{"compound": "slab model of the cubic ZrO2 (111) surface (Fm-3m, free-standing, 5 cation layers)", "system": "at +3% biaxial strain, bare, held to its symmetry", "method": "r2SCAN+rVV10", "remark": "this method missed its lab check; keeps its phase only while its symmetry is held", "bulk-referenced out-of-plane strain between cation planes 1 and 2 (labeled from the surface, two-face average) [%]": -1.7, "bulk-referenced out-of-plane strain between cation planes 2 and 3 (labeled from the surface, two-face average) [%]": 0.4}
{"compound": "amorphous HfO2 with one added Ag atom", "system": "charge state -1, E_F at midgap, averaged over the lowest-energy site of each cell", "method": "r2SCAN", "remark": "not checked against measurements; a learned potential made the glass; an electronic state is unsure; the glass settled further in some cells", "solution energy relative to bulk Ag [eV]": 3.23, "E_sol (ref. free Ag atom) [eV]": 0.36}
{"compound": "interstitial O near the a-Hf0.5Zr0.5O2/a-SiO2 interface", "system": "site in a-Hf0.5Zr0.5O2 at 5.8 Å from interface no. 2, bound to 2 O in the +2 state and to 1 Hf plus 2 Zr in the -2 state", "method": "HSE06", "remark": "one site in one model; its depth differs with its charge", "total spin moment in charge state +1 [μB]": 1, "nearest-neighbor distance of the O atom, to O, charge state +1 [Å]": 1.309, "q_IAO(O), charge state +1 [e]": -0.09, "largest atomic Hirshfeld spin population, on O, charge state +1 [μB]": 0.65}
{"compound": "hexagonal 4H-SiC(0001) with one OH per top-layer Si", "system": "ordered monolayer of the aminosilane C10H17NSi (O-H* + R-SiMe2(NMe2) → O-SiMe2R* + HNMe2, R = phenyl)", "method": "optB88-vdW on rev-vdW-DF2 geometries", "remark": "not checked against measurements; on the hexagonally stacked one of this polytype's two terraces; a small difference, which magnifies errors; at one density or more, the reference surface relaxed to a lower form", "reaction energy ΔE_r per molecule inserted into the monolayer (from 2.04 to 2.44 molecules/nm², negative if downhill) [eV]": 2.3}
{"compound": "2H-MoS2", "space_group": "P63/mmc", "system": "Cl on S's site, net spin 0 μB at charge +1 and 1 μB at charge 0", "method": "HISS", "remark": "this method missed its lab check", "donor level (+/0) above E_v [eV]": 0.76, "donor level (+/0) below E_c [eV]": 0.56}
{"compound": "α-cristobalite SiO2(101) slab bearing 4.9 single silanols (≡Si-OH) per square nanometer of surface", "system": "band of the Si-O stretch of OH bonded to In and Si (one mode per cell) at the reacting site after the step In-O-H* + HfCl4 → In-O-HfCl3* + HCl (earlier: InMe3 binds at O-H and loses Me as CH4, then H2O replaces the grafted group's Me with OH, releasing CH4 (twice)), cell area 1.6 nm²", "method": "PBEsol", "remark": "another conformer than in r2SCAN+rVV10; the product may have lower forms", "⟨d⟩ of the stretching bonds [Å]": 1.669}
{"compound": "HCOOH* → COOH* + H* on Rh(111) with 2.5 Me-amd per nm²", "system": "1.57 nm² cell, Me-amd: N,N'-dimethylacetamidinate", "method": "harmonic transition-state theory on r2SCAN+rVV10//rev-vdW-DF2", "remark": "the same calculation in rev-vdW-DF2 missed its lab check on clean surfaces' barriers; the barrier may be too high, as the path starts above the reactants' lowest state; any barrier to entering the layer is left out; the slab's lower magnetic state isn't used", "base-10 logarithm of the reaction probability per incident gas molecule at 300 °C, if not blocked by the layer": 0.0}
{"compound": "clean Mo(110)", "system": "C atom (bonded to H and 2 C, and to 2 Mo of the surface; one of 2 alike) of intact adsorbed RuCp2, at a coverage of 0.89/nm²", "method": "r2SCAN+rVV10", "remark": "partly dissociated, with a bond stretched by over 18%", "length of the C–H bond [Å]": 1.09, "lower end of the C–C bond-length range [Å]": 1.52, "longest C–C bond length [Å]": 1.55, "shortest C–Mo_surf bond distance [Å]": 2.28, "distance from C to the farthest surface Mo atom bonded to it [Å]": 2.36, "height h above the top non-H atom of the adsorbate-free slab [Å]": 2.0}